## Zr3TiSe8 (Cmmm)
r²SCAN results
volume: 26 Å³/atom

## AgHgInTe₃ (Cm)
MACE-MPA-0 (machine-learned potential) results
volume: 36 Å³/atom